We ran GGA-PBE on Ta substituting for W in WGe2 (space group Immm) (under +0.8% of biaxial strain in the (100) plane, 1 in 9) and found that its density of states within about 0.4 eV of the Fermi level is 0.314 states/eV per atom. When a tantalum-for-zirconium substitution (Ta_Zr) (site 1 of 2) in HfZr2TiN4 (space group R3m) (12.5% Ta doping) is calculated with GGA-PBE, the density of states within about 0.4 eV of the Fermi level is 0.354 states/eV per atom. We ran GGA-PBEsol on ScTaH2 (space group Pmmm) and found that its density of states within about 0.4 eV of the Fermi level is 0.395 states/eV per atom. We ran GGA-PBE on fcc Pb (remark: doubtful) and found that its density of states within about 0.4 eV of the Fermi level is 0.510 states/eV per atom. When a chlorine-for-selenium substitution (Cl_Se) in TiSnSe (space group P3m1) (1/9 substitution) is calculated with r²SCAN, the density of states within about 0.4 eV of the Fermi level is 0.701 states/eV per atom. When a neutral zirconium monovacancy (V_Zr) in ZrN (space group P6_3/mmc) (periodic cell with 36 atoms) is calculated with GGA-PBE, the density of states within about 0.4 eV of the Fermi level is 0.283 states/eV per atom. When a sheet of HfSTe is calculated with GGA-PBE (remark: doubtful), the density of states within about 0.4 eV of the Fermi level is 0.194 states/eV per atom. We ran SCAN on a neutral tin monovacancy (V_Sn) in SnSiGe2 (space group R3m) (periodic cell with 28 atoms) and found that its density of states within about 0.4 eV of the Fermi level is 0.237 states/eV per atom. We ran GGA-PBEsol on a tantalum-for-hafnium substitution (Ta_Hf) (site 1 of 2) in Hf3W3C5 (space group Cm) (16.7% Ta doping) and found that its density of states within about 0.4 eV of the Fermi level is 0.353 states/eV per atom. When O substituting for N (site 4 of 4) in Ti5Nb2C3N4 (space group R3m) (25% O) is calculated with GGA-PBE, the density of states within about 0.4 eV of the Fermi level is 0.377 states/eV per atom. When a neutral boron monovacancy (V_B) (site 1 of 2) in FeCoB2 (space group Pmn2_1) (periodic cell with 32 atoms) is calculated with GGA-PBEsol, the density of states within about 0.4 eV of the Fermi level is 0.717 states/eV per atom, the spin polarisation near the Fermi level is -53.20 %, the net spin moment of the cell is 11.09 μB and the largest spin moment on one atom is 1.536 μB. When a scandium-for-zirconium substitution (Sc_Zr) in Zr2CS MAX phase (space group P6_3/mmc) (1/16 substitution) is calculated with GGA-PBEsol, the density of states within about 0.4 eV of the Fermi level is 0.210 states/eV per atom.